Calculated properties

Compound, Case, Theory, Remark, "ΔG_ads (harmonic approximation, 200 °C, 10 Pa) [eV]", "ΔG_ads (harmonic approximation, 300 °C, 10 Pa) [eV]", "ΔG_ads (harmonic approximation, 400 °C, 10 Pa) [eV]"
CH₂NH adsorbed on Si-terminated MnP-type RhSi(011) (axes b < a < c), -, RPBE//rev-vdW-DF2, the same calculation in rev-vdW-DF2 missed its lab check on binding energies, 0.57, 0.84, 1.11
AlCpCl2 adsorbed on Al/Rh-terminated RhAl(110), -, RPBE//rev-vdW-DF2, the same calculation in rev-vdW-DF2 missed its lab check on binding energies, 0.56, 0.86, 1.16
"C₂H₆ adsorbed on the silicon-terminated (021) face of the C49 polymorph of TiSi₂ (a axis shortest, b axis longest)", -, rev-vdW-DF2, this method missed its lab check on binding energies, 0.73, 0.91, 1.09
AlHCl₂ on the Al-terminated (110) surface of Al₃Ta, -, optB88-vdW//rev-vdW-DF2, the same calculation in rev-vdW-DF2 missed its lab check on binding energies, -0.83, -0.57, -0.31
CO on Ru(0001), -, r²SCAN+rVV10//rev-vdW-DF2, the same calculation in rev-vdW-DF2 missed its lab check on binding energies, -1.08, -0.85, -0.63
MoO₂ adsorbate on the silicon-terminated (112) face of tetragonal-phase MoSi₂, -, RPBE//rev-vdW-DF2, the same calculation in rev-vdW-DF2 missed its lab check on binding energies, -3.55, -3.26, -2.97
Co(tmeda)Cl2 adsorbed on Co(0001), tmeda: tetramethylethylenediamine, optB88-vdW//rev-vdW-DF2, "the same calculation in rev-vdW-DF2 missed its lab check on binding energies; a bond is so stretched that an adsorbate may be little more than its pieces; some starts fell apart, so it may be short-lived", -1.58, -1.27, -0.97
atomic F adsorbed on Al/Co-terminated CoAl(110), -, RPBE//rev-vdW-DF2, the same calculation in rev-vdW-DF2 missed its lab check on binding energies, -3.20, -2.99, -2.79
N(CH₃)₃ on Ir(111), -, rev-vdW-DF2, this method missed its lab check on binding energies, -0.08, 0.18, 0.45
CH3CH2CH2CH3 adsorbed on Si-terminated CoSi2(111), -, optB88-vdW//rev-vdW-DF2, the same calculation in rev-vdW-DF2 missed its lab check on binding energies, 0.67, 0.89, 1.12
cyclo[C(CH3)(SiH3)CHCHCHCH] adsorbed on Si-terminated PtSi(011) (axes b < a < c), -, optB88-vdW//rev-vdW-DF2, the same calculation in rev-vdW-DF2 missed its lab check on binding energies, -0.36, -0.06, 0.23
BBr₃ on W(110), -, rev-vdW-DF2, "this method missed its lab check on binding energies; some starts fell apart, so it may be short-lived", 0.47, 0.72, 0.96
AlH₂F/NiAl(110) with mixed Al/Ni termination, -, rev-vdW-DF2, this method missed its lab check on binding energies, -0.70, -0.44, -0.19
atomic Cl on the mixed Co/Si-terminated CoSi(100) surface, -, rev-vdW-DF2, this method missed its lab check on binding energies, -2.46, -2.25, -2.05
SiH₂(CH₃)₂ on Cu(111), -, r²SCAN+rVV10//rev-vdW-DF2, the same calculation in rev-vdW-DF2 missed its lab check on binding energies, 0.29, 0.52, 0.75
CF₂CCHCCF adsorbate on the aluminum-terminated (001) face of θ-CuAl₂, -, rev-vdW-DF2, this method missed its lab check on binding energies, -2.97, -2.64, -2.32
CO on the Al-terminated (110) surface of Al₃Ti, -, optB88-vdW//rev-vdW-DF2, the same calculation in rev-vdW-DF2 missed its lab check on binding energies, -0.09, 0.14, 0.37
RuCl₂(CO)₃ on the Al-terminated (100) surface of RuAl, -, optB88-vdW//rev-vdW-DF2, "the same calculation in rev-vdW-DF2 missed its lab check on binding energies; some starts fell apart, so it may be short-lived", -3.21, -2.93, -2.65
CH₃NH₂ adsorbed on (101̄1)-oriented ε-TaN terminated by nitrogen atoms, -, RPBE//rev-vdW-DF2, the same calculation in rev-vdW-DF2 missed its lab check on binding energies, 0.00, 0.24, 0.48
AlClF₂/IrAl(110) with mixed Al/Ir termination, -, rev-vdW-DF2, this method missed its lab check on binding energies, -0.86, -0.59, -0.32
AlF on Mo(321), -, RPBE//rev-vdW-DF2, the same calculation in rev-vdW-DF2 missed its lab check on binding energies, -1.62, -1.39, -1.16
SiO adsorbed on Si-terminated NbSi2(10-12), -, rev-vdW-DF2, this method missed its lab check on binding energies, -1.52, -1.27, -1.03
SiI3N(CH3)2 adsorbed on Si-terminated tetragonal WSi2(112), -, rev-vdW-DF2, this method missed its lab check on binding energies, 0.33, 0.64, 0.94
Rh(acac)(cod) adsorbed on Rh(111), "acac: acetylacetonate, cod: 1,5-cyclooctadiene", optB88-vdW//rev-vdW-DF2, the same calculation in rev-vdW-DF2 missed its lab check on binding energies, -1.21, -0.88, -0.55
O₃ on Pt(111), -, RPBE//rev-vdW-DF2, the same calculation in rev-vdW-DF2 missed its lab check on binding energies, 0.21, 0.46, 0.70
SiH3N(C(CH3)(NCH3))(CH3) adsorbed on Ni-terminated δ-Ni2Si(100) (axes b < a < c), -, rev-vdW-DF2, "this method missed its lab check on binding energies; some starts fell apart, so it may be short-lived", -1.30, -0.99, -0.67
CpH adsorbed on Si-terminated HfSi(210) (axes b < c < a), -, optB88-vdW//rev-vdW-DF2, the same calculation in rev-vdW-DF2 missed its lab check on binding energies, 0.22, 0.50, 0.77
atomic Br adsorbed on Al-terminated γ-TiAl(110), -, r²SCAN+rVV10//rev-vdW-DF2, the same calculation in rev-vdW-DF2 missed its lab check on binding energies; the slab's lower magnetic state isn't used, -2.19, -1.99, -1.79
HF on β-Mo₂N(001) with both Mo and N atoms in the terminating layer, -, rev-vdW-DF2, this method missed its lab check on binding energies, 0.50, 0.70, 0.91
"HCl/NiSi(010) (Ni/Si-terminated, axis convention b < a < c)", -, r²SCAN+rVV10//rev-vdW-DF2, the same calculation in rev-vdW-DF2 missed its lab check on binding energies, 0.66, 0.85, 1.04
CH₃CH₂CH₂CH₃ adsorbed on the Si-terminated TiSi(210) surface (b < c < a), -, r²SCAN+rVV10//rev-vdW-DF2, the same calculation in rev-vdW-DF2 missed its lab check on binding energies, 0.64, 0.87, 1.10